First-principles data

Formula, Case, Theory, Remark, Ru 3d5/2 XPS peak position on a Fermi-referenced binding-energy scale calibrated with one measured line [eV], Ru 3d5/2 binding energy shift relative to the substrate peak [eV]
"Ru(0001), with a quarter layer of O in hcp hollows (2×2)", "surface Ru atom (bonded to 9 Ru, and to S of the adsorbate; 1.2 Å below the adsorbate-free surface's top heavy atom) beside intact adsorbed EtSH, coverage 0.99 per nm²", RPBE ΔSCF on r2SCAN+rVV10 geometries, "its lab check passed, but had no case like this", 279.68, -0.32